Q: What does r2SCAN+D3(BJ) give for SrSb$_{2}$O$_{4}$ [C2/m, no. 12]?
A: The Sb-site bond length averaged over the 4 nearest neighbours is 2.081 Å.

Task: estimate the r2SCAN meta-GGA result for ordered In$_{0.5}$Ga$_{0.5}$Sb$_{0.5}$As$_{0.5}$ [Pm, no. 6].
Answer: Sb-site bond length averaged over the 4 nearest neighbours 2.708 Å

Task: estimate the r2SCAN meta-GGA result for AlGaNSb [Cc, no. 9].
Answer: Sb-site bond length averaged over the 4 nearest neighbours 2.635 Å

Q: What does r2SCAN meta-GGA give for Al$_{2}$GaN$_{2}$Sb [Cm, no. 8]?
A: The Sb-site bond length averaged over the 4 nearest neighbours is 2.694 Å.

Task: estimate the r2SCAN meta-GGA result for In5Sb3As2 [C2].
Answer: Sb-site bond length averaged over the 4 nearest neighbours 2.829 Å

Task: estimate the HSE06+D3 result for AuSbS2 [Pm].
Answer: Sb-site bond length averaged over the 4 nearest neighbours 2.431 Å

Task: estimate the HSE06 hybrid DFT result for ordered BeGeP$_{1.5}$Sb$_{0.5}$ [C2, no. 5].
Answer: Sb-site bond length averaged over the 4 nearest neighbours 2.482 Å

Task: estimate the HSE06 hybrid DFT result for Zn4SbPN6 [Cm].
Answer: Sb-site bond length averaged over the 4 nearest neighbours 1.974 Å